Computed values

With r²SCAN, we obtain for ScVFe in Imma, #74 a minimum vanadium–iron bond distance d_min of 2.55 Å and a minimum scandium–iron bond distance d_min of 2.96 Å.
Calculations on NaInBr4 in P2_12_12_1, #19 with r2SCAN+rVV10 shifted to the HSE06 gap yield a zero-frequency electronic refractive index of 1.85, an ε_inf of 3.41, a refractive index at a wavelength of 589 nm of 1.90, a birefringence in the long-wavelength limit of 0.028, a birefringence (λ = 589 nm) of 0.032 and a νd of 23.
With r²SCAN, we obtain for BaZn4Ge3 in P4/mmm an ε2^inter(3 eV) of 23 and an ε2^inter(5 eV) of 6.5.
With r²SCAN, we obtain for Ca2MgO3 in Immm, #71 a shear modulus μ of 87.0 GPa, an elastic modulus (E) of 212 GPa, a ν of 0.22, a crystallographic density Dx of 3.42 g/cm³, a K of 127 GPa and an elastic anisotropy (universal index) of 0.03.
Calculations on Rb3ScO3 in C2/m with r²SCAN yield an electron effective mass of 0.51 m_e.
With HSE, we obtain for La2GeRuO8 in C2, #5 a computed bandgap of 2.01 eV.
Calculations on Nd2Te3 in Pnma with HSE (remark: 4f levels left out) yield a computed minimum direct band gap of 0.37 eV. Measurements on Nd2Te3 (Th3P4 type, I-43d) find a band gap of 0.6 eV.
Calculations on HfTa2Nb2 in R-3m, #166 with r²SCAN yield a NN Nb–Nb separation of 2.68 Å, a minimum tantalum–niobium bond distance d_min of 2.85 Å and a minimum hafnium–niobium bond distance d_min of 2.94 Å.
Calculations on CoNiRh in Imm2 with r²SCAN yield a 3d orbital population per Co atom (occupied states) of 7.6, an occupied Co 3d band centre relative to EF of -2.93 eV, a 3d orbital population per Ni atom (occupied states) of 8.8, an occupied Ni 3d band centre relative to EF of -2.20 eV, a 4d orbital population per Rh atom (occupied states) of 8.4 and an occupied Rh 4d band centre relative to EF of -3.10 eV.
With r2SCAN+rVV10, we obtain for LaHf4Se8 in R-3m, #166 a ⟨V_Bader⟩(La) of 22.0 Å3, a ⟨V_Bader⟩(Hf) of 13.7 Å3 and a ⟨V_Bader⟩(Se) of 32.7 Å3.
With r²SCAN, we obtain for MoGa2 in Cmcm, #63 a NN Ga–Ga separation of 2.56 Å and a minimum molybdenum–gallium bond distance d_min of 2.61 Å.
Calculations on CaNiAu in Imma, #74 with r²SCAN yield a real part of the dielectric function at 633 nm of -7.5 and an imaginary permittivity ε″ at 633 nm of 16.